Relaxed structures from a DFT study of an ordered monolayer of C6H6O (R-OH → RO* + H*, R = phenyl, H* on a surface anion) on bare GaN(10-10)

They can include metastable forms, forms that only their symmetry keeps from distorting, and reference structures, such as a clean host or a free molecule. Many lattices were held, and may come from another functional. Learned potentials proposed many of the starting structures, and made any amorphous part.

A slab (12 C, 24 Ga, 12 H, 24 N and 2 O atoms), relaxed in rev-vdW-DF2 with the first 24 atoms held:
74
Lattice="-8.053 1.5158 0 -0.3234 -6.0632 0 0 0 36" pbc="T T F"
N -2.652 -5.104 1
N -7.912 -2.072 1
N -5.12 -0.557 1
Ga -7.057 -3.647 1.248
Ga -4.265 -2.131 1.248
Ga -1.473 -0.616 1.248
Ga -1.551 -3.802 1.797
Ga -6.812 -0.77 1.797
Ga -4.02 0.746 1.797
N -5.271 -3.609 1.881
N -2.479 -2.093 1.881
N -7.74 0.939 1.881
N -1.259 -4.341 3.729
N -6.519 -1.309 3.729
N -3.727 0.207 3.729
Ga -0.334 -6.043 3.779
Ga -5.595 -3.012 3.779
Ga -2.803 -1.496 3.779
Ga -2.953 -4.549 4.622
N -6.677 -4.348 4.649
N -3.885 -2.832 4.649
Ga -8.214 -1.517 4.622
N -1.093 -1.316 4.649
Ga -5.422 -0.001 4.622
N -2.642 -5.098 6.498
Ga -6.99 -3.777 6.508
Ga -4.194 -2.266 6.505
N -7.92 -2.062 6.503
Ga -1.395 -0.758 6.517
N -5.127 -0.552 6.487
Ga -4.347 -5.303 7.396
N -5.284 -3.588 7.432
N -2.503 -2.081 7.424
Ga -6.828 -0.741 7.42
N -7.747 0.98 7.437
Ga -1.554 -3.787 7.454
N -3.724 0.199 9.246
Ga -5.607 -3.018 9.265
Ga -2.74 -1.501 9.29
N -6.519 -1.321 9.269
Ga -0.056 -0.023 9.32
N -1.249 -4.337 9.355
Ga -5.427 -0.02 10.142
Ga -2.977 -4.557 10.171
N -6.668 -4.372 10.167
Ga -0.176 -2.936 10.245
N -3.888 -2.848 10.173
N -1.107 -1.312 10.189
H -6.821 -4.026 11.128
H -4.059 -2.503 11.133
H -2.234 -0.318 11.833
O -7.56 -1.988 11.942
O -4.885 -0.462 11.908
C -3.067 -5.494 12.242
H -0.254 -0.947 12.322
C -4.155 0.523 12.449
H -1.219 -4.495 12.727
C -2.301 -4.47 12.853
C -7.65 -1.321 13.122
C -5.078 -4.508 13.192
C -8.059 0.021 13.234
H -6.157 -4.562 13.351
C -2.915 -3.445 13.562
C -4.309 -3.476 13.724
H -2.32 -2.642 14.001
H -7.086 -3.073 14.243
H -4.804 -2.673 14.277
C -7.373 -2.025 14.31
C -0.161 -0.904 14.491
H -0.847 -5.939 14.558
C -7.5 -1.418 15.558
C -7.931 -0.094 15.662
H -7.28 -1.998 16.458
H -8.054 0.379 16.638

A slab (12 C, 24 Ga, 12 H, 24 N and 2 O atoms), relaxed in rev-vdW-DF2 with the first 24 atoms held:
74
Lattice="8.3763 4.5474 0 -2.4687 4.5474 0 0 0 36" pbc="T T F"
N 0.464 2.475 1
N 3.256 3.991 1
N 6.048 5.507 1
Ga 1.319 0.9 1.248
Ga 4.111 2.416 1.248
Ga 6.903 3.932 1.248
Ga -1.228 2.262 1.797
Ga 1.564 3.777 1.797
Ga 4.356 5.293 1.797
N -2.155 3.97 1.881
N 0.637 5.486 1.881
N 3.429 7.002 1.881
N -0.935 1.723 3.729
N 1.857 3.239 3.729
N 4.649 4.754 3.729
Ga -0.011 0.02 3.779
Ga 2.781 1.536 3.779
Ga 5.573 3.052 3.779
Ga 0.163 3.03 4.622
Ga 2.955 4.546 4.622
N -0.769 4.747 4.649
Ga 5.747 6.062 4.622
N 2.023 6.263 4.649
N 4.815 7.778 4.649
Ga 1.387 0.755 6.52
Ga 4.181 2.28 6.506
N 0.446 2.469 6.494
Ga 6.988 3.802 6.513
N 3.255 3.997 6.487
N 6.059 5.519 6.499
Ga 1.544 3.79 7.396
Ga 4.357 5.312 7.4
N 0.63 5.512 7.418
N 3.42 7.024 7.426
Ga -1.235 2.278 7.466
N 6.198 8.539 7.462
N 1.854 3.217 9.235
Ga 5.589 3.049 9.258
N 4.676 4.758 9.254
Ga 0.274 6.031 9.295
N -0.924 1.716 9.362
Ga -2.41 4.573 9.356
Ga 2.968 4.535 10.093
N 2.044 6.238 10.134
Ga 0.151 3.134 10.171
N -0.754 4.755 10.227
N 4.817 7.756 10.197
Ga 5.741 6.055 10.251
H 1.842 6.549 11.099
H 4.577 8.115 11.137
O 3.139 3.775 11.798
H 1.437 1.737 11.909
O 5.977 5.232 11.916
C 1.097 2.664 12.401
C 1.986 3.773 12.49
H 5.483 7.628 13.049
C 5.37 5.467 13.114
H -0.67 1.74 13.231
C -0.038 2.63 13.243
C 1.654 4.863 13.314
H 2.348 5.706 13.372
H 5.104 3.368 13.474
C 5.188 6.755 13.638
C 4.986 4.365 13.896
C -0.339 3.701 14.073
C 0.504 4.822 14.093
H -1.216 3.665 14.72
H 0.266 5.668 14.744
C 4.704 6.924 14.939
C 4.475 4.542 15.177
H 4.602 7.935 15.34
C 4.342 5.826 15.717
H 4.187 3.666 15.765
H 3.96 5.968 16.73

A slab (12 C, 24 Ga, 12 H, 24 N and 2 O atoms), relaxed in rev-vdW-DF2 with the first 24 atoms held:
74
Lattice="8.3763 4.5474 0 -2.4687 4.5474 0 0 0 36" pbc="T T F"
N 0.464 2.475 1
N 3.256 3.991 1
N 6.048 5.507 1
Ga 1.319 0.9 1.248
Ga 4.111 2.416 1.248
Ga 6.903 3.932 1.248
Ga -1.228 2.262 1.797
Ga 1.564 3.777 1.797
Ga 4.356 5.293 1.797
N -2.155 3.97 1.881
N 0.637 5.486 1.881
N 3.429 7.002 1.881
N -0.935 1.723 3.729
N 1.857 3.239 3.729
N 4.649 4.754 3.729
Ga -0.011 0.02 3.779
Ga 2.781 1.536 3.779
Ga 5.573 3.052 3.779
Ga 0.163 3.03 4.622
Ga 2.955 4.546 4.622
N -0.769 4.747 4.649
Ga 5.747 6.062 4.622
N 2.023 6.263 4.649
N 4.815 7.778 4.649
Ga 1.404 0.765 6.518
Ga 4.175 2.276 6.512
N 0.477 2.486 6.498
Ga 6.975 3.799 6.504
N 3.244 3.992 6.501
N 6.04 5.51 6.487
Ga -1.232 2.283 7.398
Ga 4.342 5.306 7.408
N 3.412 7.025 7.434
N 6.2 8.536 7.41
Ga 1.558 3.794 7.464
N 0.634 5.518 7.455
N -0.927 1.71 9.24
Ga 5.561 3.042 9.265
Ga -2.416 4.573 9.278
N 4.637 4.746 9.268
Ga 0.273 6.027 9.346
N 1.87 3.23 9.357
Ga 5.748 6.058 10.123
N 4.816 7.767 10.135
Ga 0.092 3.094 10.157
N -0.782 4.732 10.199
N 2.037 6.245 10.203
Ga 2.973 4.551 10.261
H 1.84 6.633 11.142
H 4.672 8.094 11.103
H 0.447 1.12 11.782
O 3.569 3.88 11.911
O 6.172 5.659 11.913
C -0.011 2.002 12.254
C 6.962 6.597 12.47
H 3.55 6.487 12.644
H 1.904 2.796 12.776
C 0.833 2.916 12.915
C 3.61 4.39 13.171
C 6.443 7.646 13.252
H 5.367 7.722 13.402
C 3.602 5.761 13.46
C 0.313 3.927 13.712
C -1.076 4.012 13.866
H 3.667 2.414 14.024
C 3.662 3.483 14.244
H 0.979 4.623 14.226
H -1.505 4.805 14.484
C 3.695 6.203 14.781
H 3.707 7.276 14.984
C 3.723 3.93 15.561
C 3.75 5.298 15.841
H 3.763 3.198 16.372
H 3.813 5.656 16.87

A slab (6 C, 16 Ga, 6 H, 16 N and 1 O atoms), relaxed in rev-vdW-DF2 with the first 16 atoms held:
45
Lattice="5.5842 3.0316 0 -2.4687 4.5474 0 0 0 36" pbc="T T F"
N 0.464 2.475 1
N 3.256 3.991 1
Ga 1.319 0.9 1.248
Ga 4.111 2.416 1.248
Ga -1.228 2.262 1.797
Ga 1.564 3.777 1.797
N -2.155 3.97 1.881
N 0.637 5.486 1.881
N -0.935 1.723 3.729
N 1.857 3.239 3.729
Ga -0.011 0.02 3.779
Ga 2.781 1.536 3.779
Ga 0.163 3.03 4.622
Ga 2.955 4.546 4.622
N -0.769 4.747 4.649
N 2.023 6.263 4.649
Ga 1.392 0.758 6.516
Ga 4.189 2.282 6.513
N 0.457 2.473 6.493
N 3.261 4 6.497
Ga -1.234 2.281 7.433
Ga 1.552 3.796 7.399
N 0.631 5.514 7.421
N 3.41 7.023 7.444
N 1.861 3.225 9.248
N -0.913 1.714 9.329
Ga -2.411 4.568 9.328
Ga 0.282 6.039 9.292
Ga 0.136 3.143 10.126
Ga 2.951 4.536 10.147
N -0.762 4.762 10.213
N 2.033 6.241 10.16
H 1.828 6.547 11.124
H 1.374 1.705 11.861
O 3.024 3.798 11.901
C 0.979 2.61 12.353
C 1.824 3.745 12.514
H -0.859 1.648 12.974
C -0.237 2.541 13.07
C 1.381 4.815 13.315
H 2.016 5.699 13.413
C -0.653 3.602 13.865
C 0.161 4.738 13.98
H -1.598 3.55 14.409
H -0.165 5.578 14.599

A slab (6 C, 16 Ga, 6 H, 16 N and 1 O atoms), relaxed in rev-vdW-DF2 with the first 16 atoms held:
45
Lattice="0.3234 6.0632 0 -5.2608 3.0316 0 0 0 36" pbc="T T F"
N -4.797 5.507 1
N -2.005 7.022 1
Ga -3.942 3.932 1.248
Ga -1.15 5.448 1.248
Ga -1.228 2.262 1.797
Ga -3.697 6.809 1.797
N -2.155 3.97 1.881
N -4.624 8.518 1.881
N -0.935 1.723 3.729
N -3.404 6.27 3.729
Ga -0.011 0.02 3.779
Ga -2.48 4.567 3.779
N -3.561 3.231 4.649
N -0.769 4.747 4.649
Ga -5.098 6.062 4.622
Ga -2.306 7.578 4.622
Ga -3.863 3.79 6.517
Ga -1.078 5.316 6.512
N -4.801 5.505 6.492
N -2.007 7.033 6.499
Ga -1.233 2.278 7.43
N -2.155 3.995 7.429
Ga -3.715 6.833 7.403
N -4.65 8.546 7.435
N -3.402 6.261 9.249
N -0.917 1.712 9.329
Ga -5.2 3.054 9.321
Ga -2.514 4.522 9.299
Ga -2.675 1.586 10.137
Ga -5.085 6.092 10.146
N -3.55 3.237 10.208
N -0.764 4.738 10.168
H -0.971 5.055 11.129
H -3.981 4.704 11.905
O -2.305 6.762 11.881
C -4.389 5.649 12.309
C -3.513 6.774 12.446
H -1.033 1.744 12.884
C -0.389 2.624 12.965
C -3.985 7.91 13.144
H -3.664 2.725 13.199
C -0.82 3.746 13.656
C 0.02 4.871 13.738
H -1.799 3.76 14.14
H -0.322 5.76 14.276

A slab (6 C, 16 Ga, 6 H, 16 N and 1 O atoms), relaxed in rev-vdW-DF2 with the first 16 atoms held:
45
Lattice="0.3234 6.0632 0 -5.2608 3.0316 0 0 0 36" pbc="T T F"
N -4.797 5.507 1
N -2.005 7.022 1
Ga -3.942 3.932 1.248
Ga -1.15 5.448 1.248
Ga -1.228 2.262 1.797
Ga -3.697 6.809 1.797
N -2.155 3.97 1.881
N -4.624 8.518 1.881
N -0.935 1.723 3.729
N -3.404 6.27 3.729
Ga -0.011 0.02 3.779
Ga -2.48 4.567 3.779
N -3.561 3.231 4.649
N -0.769 4.747 4.649
Ga -5.098 6.062 4.622
Ga -2.306 7.578 4.622
Ga -3.864 3.786 6.519
Ga -1.08 5.316 6.508
N -4.793 5.506 6.497
N -2.011 7.033 6.499
Ga -1.235 2.289 7.409
N -2.16 4.006 7.434
Ga -3.71 6.825 7.423
N -4.649 8.533 7.427
N -0.921 1.711 9.273
Ga -5.227 3.045 9.302
Ga -2.506 4.523 9.318
N -3.395 6.255 9.317
Ga -2.672 1.627 10.05
N -3.574 3.231 10.171
N -0.761 4.729 10.168
Ga -5.098 6.048 10.202
H -0.899 5.009 11.152
O -4.932 5.532 12.008
H -2.293 2.739 12.219
C -0.493 1.572 12.512
C -1.901 1.753 12.491
C -2.432 6.835 13.025
H -3.511 6.982 13
C 0.02 0.403 13.104
H -4.16 3.302 13.129
C -0.519 5.507 13.636
C -1.909 5.668 13.575
H -2.577 4.905 13.979
H -0.103 4.605 14.093

A slab (12 C, 40 Ga, 12 H, 40 N and 2 O atoms), relaxed in rev-vdW-DF2 with the first 40 atoms held:
106
Lattice="-2.1454 10.6106 0 -8.053 1.5158 0 0 0 36" pbc="T T F"
N -2.328 0.959 1
N -7.589 3.991 1
N -4.797 5.507 1
N -2.005 7.022 1
N -7.266 10.054 1
Ga -6.734 2.416 1.248
Ga -3.942 3.932 1.248
Ga -1.15 5.448 1.248
Ga -6.411 8.479 1.248
Ga -3.619 9.995 1.248
Ga -1.228 2.262 1.797
Ga -6.489 5.293 1.797
Ga -3.697 6.809 1.797
Ga -8.957 9.841 1.797
Ga -6.165 11.357 1.797
N -4.948 2.455 1.881
N -2.155 3.97 1.881
N -7.416 7.002 1.881
N -4.624 8.518 1.881
N -9.885 11.549 1.881
N -0.935 1.723 3.729
N -6.196 4.754 3.729
N -3.404 6.27 3.729
N -8.665 9.302 3.729
N -5.873 10.818 3.729
Ga -0.011 0.02 3.779
Ga -5.272 3.052 3.779
Ga -2.48 4.567 3.779
Ga -7.74 7.599 3.779
Ga -4.948 9.115 3.779
Ga -2.63 1.514 4.622
N -6.354 1.715 4.649
N -3.561 3.231 4.649
Ga -7.89 4.546 4.622
Ga -5.098 6.062 4.622
N -8.822 6.263 4.649
Ga -2.306 7.578 4.622
N -6.03 7.778 4.649
N -3.238 9.294 4.649
Ga -7.567 10.609 4.622
N -2.324 0.965 6.489
Ga -6.655 2.278 6.52
Ga -3.876 3.801 6.512
N -7.581 3.997 6.501
N -4.812 5.51 6.5
Ga -9.12 6.819 6.521
N -2.01 7.018 6.485
Ga -6.337 8.331 6.522
Ga -3.544 9.858 6.51
N -7.266 10.059 6.503
Ga -4.018 0.776 7.399
Ga -1.234 2.288 7.407
N -2.181 3.988 7.419
Ga -3.715 6.831 7.404
N -7.433 7.03 7.441
N -4.63 8.553 7.428
Ga -8.977 9.841 7.399
N -9.9 11.563 7.432
N -4.955 2.487 7.451
Ga -6.503 5.32 7.452
N -3.408 6.264 9.249
Ga -8.018 1.539 9.298
N -0.925 1.709 9.261
Ga -5.299 3.022 9.338
Ga -2.43 4.577 9.287
Ga -4.995 9.04 9.312
N -8.67 9.267 9.301
N -5.846 10.8 9.291
N -6.194 4.738 9.358
Ga -7.705 7.542 9.384
Ga -7.631 10.72 9.94
Ga -7.973 4.643 10.126
Ga -2.337 7.578 10.132
Ga -2.62 1.517 10.164
N -6.352 1.7 10.208
N -3.545 3.216 10.163
Ga -5.136 6.151 10.179
N -8.847 6.268 10.199
N -6.038 7.791 10.229
N -3.233 9.284 10.16
H -3.674 3.565 11.126
H -3.406 9.604 11.126
O -2.148 1.058 11.945
H -7.527 2.713 11.858
O -4.372 5.68 11.923
H -1.717 5.859 11.863
C -2.245 6.749 12.251
C -8.032 3.557 12.351
C -3.667 6.694 12.428
C -1.391 2.008 12.539
H -8.458 9.301 12.748
C -9.55 9.323 12.838
H -6.17 4.542 12.874
C -7.256 4.542 13.002
C -4.295 7.774 13.093
H -5.385 7.771 13.165
C -1.984 2.998 13.344
H -3.069 2.978 13.487
C -2.136 8.845 13.497
C -3.54 8.819 13.613
C -7.864 5.52 13.781
H -9.619 11.193 13.914
C -1.201 3.977 13.952
H -4.049 9.65 14.108
H -7.263 6.292 14.265
H -1.686 4.737 14.571

A slab (12 C, 40 Ga, 12 H, 40 N and 2 O atoms), relaxed in rev-vdW-DF2 with the first 40 atoms held:
106
Lattice="-2.1454 10.6106 0 -8.053 1.5158 0 0 0 36" pbc="T T F"
N -2.328 0.959 1
N -7.589 3.991 1
N -4.797 5.507 1
N -2.005 7.022 1
N -7.266 10.054 1
Ga -6.734 2.416 1.248
Ga -3.942 3.932 1.248
Ga -1.15 5.448 1.248
Ga -6.411 8.479 1.248
Ga -3.619 9.995 1.248
Ga -1.228 2.262 1.797
Ga -6.489 5.293 1.797
Ga -3.697 6.809 1.797
Ga -8.957 9.841 1.797
Ga -6.165 11.357 1.797
N -4.948 2.455 1.881
N -2.155 3.97 1.881
N -7.416 7.002 1.881
N -4.624 8.518 1.881
N -9.885 11.549 1.881
N -0.935 1.723 3.729
N -6.196 4.754 3.729
N -3.404 6.27 3.729
N -8.665 9.302 3.729
N -5.873 10.818 3.729
Ga -0.011 0.02 3.779
Ga -5.272 3.052 3.779
Ga -2.48 4.567 3.779
Ga -7.74 7.599 3.779
Ga -4.948 9.115 3.779
Ga -2.63 1.514 4.622
N -6.354 1.715 4.649
N -3.561 3.231 4.649
Ga -7.89 4.546 4.622
Ga -5.098 6.062 4.622
N -8.822 6.263 4.649
Ga -2.306 7.578 4.622
N -6.03 7.778 4.649
N -3.238 9.294 4.649
Ga -7.567 10.609 4.622
N -2.327 0.962 6.504
Ga -6.664 2.282 6.51
Ga -3.862 3.791 6.523
N -7.588 4 6.495
Ga -1.079 5.306 6.523
N -4.793 5.509 6.499
N -2.012 7.026 6.502
Ga -6.334 8.338 6.51
Ga -3.54 9.85 6.519
N -7.27 10.052 6.487
Ga -1.236 2.303 7.401
N -4.973 2.471 7.431
N -2.176 4.003 7.443
Ga -6.491 5.32 7.413
Ga -3.706 6.816 7.442
N -7.42 7.032 7.426
N -4.642 8.532 7.428
Ga -8.969 9.862 7.41
Ga -6.189 11.37 7.396
N -9.891 11.581 7.434
N -0.898 1.702 9.308
Ga -5.225 3.046 9.308
N -6.179 4.739 9.277
N -3.408 6.26 9.344
Ga -7.778 7.556 9.301
Ga -4.891 9.101 9.304
N -8.654 9.297 9.274
Ga -2.183 10.571 9.318
N -5.873 10.787 9.278
Ga -2.46 4.547 9.397
Ga -2.694 1.631 9.939
Ga -7.931 4.67 10.068
Ga -2.344 7.68 10.091
N -6.343 1.689 10.168
N -3.563 3.213 10.189
Ga -5.114 6.053 10.223
N -8.824 6.281 10.191
N -6.025 7.764 10.152
N -3.255 9.301 10.2
Ga -7.561 10.6 10.184
H -6.477 1.978 11.149
H -6.189 8.096 11.114
O -7.228 9.963 11.939
O -5.054 5.533 12.042
H -9.849 10.521 12.073
H -7.697 5.64 12.262
C -5.838 4.542 12.483
C -7.257 4.657 12.459
C -9.55 9.545 12.466
C -8.169 9.231 12.566
H -1.105 2.243 12.975
H -4.188 3.265 13.007
C -5.275 3.362 13.013
C -8.071 3.621 12.964
H -3.523 7.483 13.001
C -2.466 7.218 13.088
C -7.794 8.13 13.355
C -6.097 2.348 13.503
C -7.499 2.458 13.47
H -6.731 7.898 13.472
C -2.08 6.1 13.821
H -0.072 0.135 13.853
H -5.639 1.438 13.899
C -8.768 7.346 13.976
H -2.832 5.459 14.284
H -8.452 6.495 14.584

A slab (12 C, 40 Ga, 12 H, 40 N and 2 O atoms), relaxed in rev-vdW-DF2 with the first 40 atoms held:
106
Lattice="-2.1454 10.6106 0 -8.053 1.5158 0 0 0 36" pbc="T T F"
N -2.328 0.959 1
N -7.589 3.991 1
N -4.797 5.507 1
N -2.005 7.022 1
N -7.266 10.054 1
Ga -6.734 2.416 1.248
Ga -3.942 3.932 1.248
Ga -1.15 5.448 1.248
Ga -6.411 8.479 1.248
Ga -3.619 9.995 1.248
Ga -1.228 2.262 1.797
Ga -6.489 5.293 1.797
Ga -3.697 6.809 1.797
Ga -8.957 9.841 1.797
Ga -6.165 11.357 1.797
N -4.948 2.455 1.881
N -2.155 3.97 1.881
N -7.416 7.002 1.881
N -4.624 8.518 1.881
N -9.885 11.549 1.881
N -0.935 1.723 3.729
N -6.196 4.754 3.729
N -3.404 6.27 3.729
N -8.665 9.302 3.729
N -5.873 10.818 3.729
Ga -0.011 0.02 3.779
Ga -5.272 3.052 3.779
Ga -2.48 4.567 3.779
Ga -7.74 7.599 3.779
Ga -4.948 9.115 3.779
Ga -2.63 1.514 4.622
N -6.354 1.715 4.649
N -3.561 3.231 4.649
Ga -7.89 4.546 4.622
Ga -5.098 6.062 4.622
N -8.822 6.263 4.649
Ga -2.306 7.578 4.622
N -6.03 7.778 4.649
N -3.238 9.294 4.649
Ga -7.567 10.609 4.622
N -2.334 0.965 6.505
Ga -6.66 2.277 6.518
Ga -3.864 3.79 6.524
N -7.591 3.994 6.491
Ga -1.076 5.307 6.517
N -4.792 5.513 6.5
N -2.015 7.023 6.499
Ga -6.332 8.341 6.508
Ga -3.546 9.861 6.511
N -7.267 10.054 6.492
Ga -4.051 0.774 7.402
Ga -1.235 2.302 7.405
N -4.968 2.481 7.425
N -2.172 4.008 7.438
Ga -6.493 5.309 7.414
Ga -3.699 6.807 7.445
N -7.414 7.03 7.413
N -4.628 8.534 7.447
Ga -8.976 9.863 7.405
N -9.916 11.571 7.432
N -8.656 9.296 9.249
Ga -7.978 1.542 9.313
N -0.91 1.705 9.309
N -6.199 4.744 9.264
Ga -7.774 7.555 9.276
Ga -4.936 9.093 9.279
N -5.854 10.784 9.303
Ga -5.276 3.017 9.353
Ga -2.456 4.545 9.38
N -3.414 6.271 9.362
Ga -2.711 1.672 9.924
Ga -7.936 4.666 10.112
Ga -7.603 10.687 10.148
N -6.346 1.71 10.199
N -3.578 3.245 10.18
Ga -5.133 6.03 10.212
N -8.82 6.291 10.192
Ga -2.27 7.587 10.162
N -6.027 7.765 10.156
N -3.22 9.278 10.192
H -6.251 8.092 11.109
H -3.368 9.562 11.172
H -6.606 3.243 11.764
H -9.104 7.743 11.847
O -7.484 9.861 11.907
O -5.271 5.568 12.056
C -7.153 4.068 12.251
C -1.487 7.151 12.268
C -8.697 9.812 12.46
H -0.851 1.329 12.592
C -6.483 5.293 12.552
C -8.428 3.808 12.807
H -3.354 6.176 12.811
C -2.751 7.082 12.91
C -9.209 10.896 13.209
H -8.584 11.783 13.328
C -7.14 6.22 13.389
C -1.017 3.23 13.604
H -6.639 7.165 13.615
C -3.23 8.162 13.639
C -2.42 9.303 13.787
C -8.403 5.945 13.901
H -2.018 3.042 13.994
H -4.215 8.118 14.108
H -2.786 10.149 14.376
H -8.892 6.688 14.537
